Calculated properties

DD-PBE0 on HSE06 geometries predicts that the Ag interstitial in corundum (aluminum(III) oxide) (charge 0, spin 1/2, about C3 symmetry, nucleus: O with 4 Al at 1.92 to 2.11 Å and 1 Ag at 2.27 Å, 4.03 Å from the atom with the most spin, mean of 3 alike) (remark: this charge is never the stable one) has an isotropic ¹⁷O hyperfine coupling a of -3.22 MHz, an axial ¹⁷O hyperfine coupling b (A∥ = a + 2b) of -1.10 MHz, a quadrupole coupling eQVzz/h of ¹⁷O of 1.97 MHz and a net spin on the atom (in its Voronoi cell) of 0.005 electrons.